Simulation summary

HSE06 run on AlInGaBSb₄ [Pm, #6] finished: theoretical VBM–CBM gap = 0.34 eV